Calculations on a neutral vacant selenium site in monoclinic ordered CdS<sub>0.75</sub>Se<sub>0.25</sub> (space group Pm, monoclinic) (32-atom cell, μ<sub>i</sub> = μ<sub>i</sub>(pure element)) with HSE yield a defect formation energy of 2.9 eV. With PET-OMat-S (machine-learned potential), we obtain for a neutral copper-on-silicon antisite in tetragonal Cu<sub>2</sub>MnS<sub>4</sub>Si (space group I-42m, tetragonal) (32-atom cell, μ<sub>i</sub> = μ<sub>i</sub>(pure element)) a defect formation energy of 1.7 eV. With HSE, we obtain for a neutral platinum-on-tantalum antisite (8-fold site) in tetragonal PtTa<sub>8</sub> (space group I4/mmm, tetragonal) (27-atom cell, Ta-rich growth conditions) (remark: doubtful: it includes the strain energy of another functional's geometry) a defect formation energy of 1.6 eV. Calculations on a neutral ruthenium self-interstitial in trigonal BaO<sub>6</sub>RuSb (space group P312, trigonal) (27-atom cell, μ<sub>i</sub> = μ<sub>i</sub>(pure element)) with MACE-MPA-0 (machine-learned potential) yield a defect formation energy of 2.5 eV. Calculations on a neutral Mg vacancy (next to 4 In and 6 Mg) in Mg7In2Ga (space group P3m1) (70-atom cell, from the pure elements) with GGA-PBEsol (remark: doubtful) yield a defect formation energy of 0.6 eV. With r²SCAN+SOC, we obtain for a neutral In vacancy in ScIr2In (space group P4/mmm) (32-atom cell, from the pure elements) a defect formation energy of 3.4 eV. With LDA, we obtain for a neutral vacant gallium site (site 2 of 3) in monoclinic AsGaInP (space group Pm, monoclinic) (24-atom cell, μ<sub>i</sub> = μ<sub>i</sub>(pure element)) (remark: doubtful: it includes the strain energy of another functional's geometry) a defect formation energy of 3.2 eV. Calculations on a neutral Al vacancy in Y4AlS3 (space group Cmmm) (32-atom cell, from the pure elements) with GGA-PBEsol yield a defect formation energy of 0.5 eV. Calculations on a neutral Ge interstitial in Y2Zn6Ge3 (space group P31m) (33-atom cell, from the pure elements) with GGA-PBEsol yield a defect formation energy of 2.6 eV. Calculations on a neutral vacant strontium site (5-fold site) in hexagonal Al<sub>6</sub>Sr<sub>5</sub> (space group P-6m2, hexagonal) (33-atom cell, Al-rich growth conditions) with GGA-PBEsol yield a defect formation energy of 1.8 eV. Calculations on a neutral vacant cobalt site in tetragonal Co<sub>2</sub>NiPt (space group P4/mmm, tetragonal) (32-atom cell, μ<sub>i</sub> = μ<sub>i</sub>(pure element)) with r²SCAN yield a defect formation energy of 1.7 eV. With GGA-PBEsol, we obtain for a neutral vacant silicon site (3-fold site) in orthorhombic CaCu<sub>4</sub>La<sub>2</sub>Si<sub>4</sub> (space group Immm, orthorhombic) (33-atom cell, μ<sub>i</sub> = μ<sub>i</sub>(pure element)) a defect formation energy of 2.4 eV. With HSE, we obtain for a neutral vacant cobalt site in trigonal Co<sub>2</sub>P<sub>2</sub>Y (space group P-3m1, trigonal) (30-atom cell, μ<sub>i</sub> = μ<sub>i</sub>(pure element)) (remark: doubtful: it includes the strain energy of another functional's geometry) a defect formation energy of 1.1 eV. With HSE, we obtain for a neutral vacant sulfur site (site 6 of 7) in a sheet of Mo<sub>3</sub>Nb<sub>2</sub>S<sub>7</sub>Se<sub>3</sub> (30-atom cell, μ<sub>i</sub> = μ<sub>i</sub>(pure element)) (remark: doubtful: it includes the strain energy of another functional's geometry) a defect formation energy of 3.1 eV. With MACE-MPA-0 (machine-learned potential), we obtain for a neutral gold-on-indium antisite (site 1 of 3) in trigonal Au<sub>4</sub>In<sub>3</sub>SbSn<sub>2</sub> (space group P3m1, trigonal) (30-atom cell, μ<sub>i</sub> = μ<sub>i</sub>(pure element)) a defect formation energy of 0.4 eV. With r²SCAN+rVV10+SOC, we obtain for a neutral Tl vacancy in Tl2CdGeSe4 (space group I-42m) (32-atom cell, from the pure elements) (remark: doubtful: it includes the strain energy of another functional's geometry) a defect formation energy of 1.5 eV. With LDA, we obtain for a neutral N vacancy (site 4 of 5) in InAl5N5P (space group Cm) (36-atom cell, from the pure elements) (remark: doubtful: it includes the strain energy of another functional's geometry) a defect formation energy of 3.0 eV. Calculations on a neutral Sb-on-In antisite (next to 3 P and 1 Sb) in In5AlP4Sb2 (space group Pmm2) (24-atom cell, from the pure elements) with r²SCAN yield a defect formation energy of 2.2 eV. With rMS-RPBEl, we obtain for a neutral In vacancy (site 1 of 5) in In5AlAs3Sb3 (space group Pm) (24-atom cell, from the pure elements) (remark: doubtful: it includes the strain energy of another functional's geometry) a defect formation energy of 2.4 eV. Calculations on a neutral vacant lead site in cubic CLa<sub>3</sub>Pb (space group Pm-3m, cubic) (40-atom cell, μ<sub>i</sub> = μ<sub>i</sub>(pure element)) with SCAN (remark: doubtful: it includes the strain energy of another functional's geometry) yield a defect formation energy of 4.3 eV. With r²SCAN, we obtain for a neutral nickel-on-aluminum antisite (next to 2 Al, 8 Cu and 2 Ti) in orthorhombic Al<sub>2</sub>Cu<sub>4</sub>NiTi (space group Pmmm, orthorhombic) (32-atom cell, μ<sub>i</sub> = μ<sub>i</sub>(pure element)) a defect formation energy of 0.1 eV. With MACE-MPA-0+D3(BJ) (machine-learned potential), we obtain for a neutral vacant platinum site in trigonal PtS<sub>4</sub>Sn (space group P3m1, trigonal) (24-atom cell, μ<sub>i</sub> = μ<sub>i</sub>(pure element)) a defect formation energy of 3.9 eV. With r²SCAN+SOC, we obtain for a neutral Al vacancy (5-fold site) in Ca2Au4InAl3 (space group P-4m2) (30-atom cell, from the pure elements) (remark: doubtful: it includes the strain energy of another functional's geometry) a defect formation energy of 1.5 eV. Calculations on a neutral iodine-on-carbon antisite in monoclinic Ba<sub>2</sub>CI<sub>2</sub>N<sub>2</sub> (space group C2/m, monoclinic) (28-atom cell, μ<sub>i</sub> = μ<sub>i</sub>(pure element)) with LDA (remark: doubtful: it includes the strain energy of another functional's geometry) yield a defect formation energy of 4.2 eV. With SevenNet-l3i5 (machine-learned potential), we obtain for a neutral vacant phosphorus site (site 2 of 3) in tetragonal Al<sub>5</sub>GaP<sub>6</sub> (space group P-4m2, tetragonal) (48-atom cell, μ<sub>i</sub> = μ<sub>i</sub>(pure element)) a defect formation energy of 4.1 eV. With PET-OMat-S (machine-learned potential), we obtain for a neutral sulfur-on-platinum antisite (next to 1 S and 5 Se) in a sheet of ordered PtS<sub>0.5</sub>Se<sub>1.5</sub> (24-atom cell, μ<sub>i</sub> = μ<sub>i</sub>(pure element)) a defect formation energy of 2.5 eV. With LDA, we obtain for a neutral silver-on-tin antisite (site 2 of 3) in tetragonal Ag<sub>3</sub>CuLa<sub>2</sub>Sn<sub>4</sub> (space group P-4m2, tetragonal) (30-atom cell, μ<sub>i</sub> = μ<sub>i</sub>(pure element)) (remark: doubtful: it includes the strain energy of another functional's geometry) a defect formation energy of 0.5 eV. With HSE, we obtain for a neutral vacant zinc site in trigonal P<sub>2</sub>SrZn<sub>2</sub> (space group P-3m1, trigonal) (30-atom cell, μ<sub>i</sub> = μ<sub>i</sub>(pure element)) (remark: doubtful: it includes the strain energy of another functional's geometry) a defect formation energy of 3.3 eV. Calculations on a neutral Al vacancy (next to 4 Pt and 3 Ru) in Ru3Pt4NiAl4 (space group Cm) (36-atom cell, from the pure elements) with r²SCAN yield a defect formation energy of 3.3 eV. Calculations on a neutral Sc-on-Pd antisite in ScPd2Pb (space group Fm-3m) (32-atom cell, from the pure elements) with rMS-RPBEl (remark: doubtful: it includes the strain energy of another functional's geometry) yield a defect formation energy of 0.9 eV. Calculations on a neutral oxygen self-interstitial in monoclinic Al<sub>2</sub>Ca<sub>6</sub>O (space group C2/m, monoclinic) (36-atom cell, μ<sub>i</sub> = μ<sub>i</sub>(pure element)) with GGA-PBEsol yield a defect formation energy of -6.4 eV. With HSE, we obtain for a neutral selenium-on-titanium antisite (site 1 of 2) in hexagonal C<sub>2</sub>SeSnTi<sub>4</sub> (space group P-6m2, hexagonal) (32-atom cell, μ<sub>i</sub> = μ<sub>i</sub>(pure element)) (remark: doubtful: it includes the strain energy of another functional's geometry) a defect formation energy of 6.5 eV.